First-principles data

formula, space group, system, measured, theory, result
intermetallic PdFe, Pm-3m, -, "PdFe (CuAu (L1_0) type, ordered, P4/mmm): ordered moment 2.9 μB (for Fe, extrapolated to 0 K, neutron diffraction and magnetization)", LDA, density of states within about 0.2 eV of the Fermi energy 1.505 states/eV per atom; Fermi-surface average of v_F 2.750 10⁵ m/s; spin polarisation near the Fermi level -85.08 %; maximum atom-resolved spin moment 2.963 μ_B
intermetallic Al₂Cu, P-3m1, [1-100] axis strained uniaxially by +1.5%, -, PBEsol, density of states within about 0.2 eV of the Fermi energy 0.243 states/eV per atom; Fermi-surface average of v_F 9.976 10⁵ m/s; ΔE vs. the undeformed cell 0.974 meV atom⁻¹; uniaxial stress σ (positive in tension) 1.731 GPa